First-principles data

As8Te9 (R-3m, #166) by LDA => density of states within about 0.4 eV of the Fermi level 0.180 states/eV per atom